DFT results

We ran HSE06@PBE on the wurtzite cadmium telluride (10-10) surface (space group P63mc) (15.7 Å thick) and found that its conduction band minimum below the vacuum level is 3.7 eV. Experimentally, CdTe (cubic, F-43m) has an electron affinity of 4.28 eV.

We ran HSE06 on an atomically thin sheet of MgSn4GeO6 (remark: doubtful) and found that its conduction band minimum below the vacuum level is 2.5 eV.